{"compound": "SnAsTe₃", "space_group": "R3m", "method": "DFT-r2SCAN", "bulk modulus [GPa]": 26}
{"compound": "Ag₈Mg₃Ga₄WF₂₈", "space_group": "Pm", "method": "DFT-r2SCAN", "bulk modulus [GPa]": 52}
{"compound": "SrCaGe", "space_group": "Pnma", "method": "DFT-r2SCAN", "bulk modulus [GPa]": 36}
{"compound": "Cu₂ZrSn", "space_group": "Fm3̄m", "method": "DFT-r2SCAN", "bulk modulus [GPa]": 129}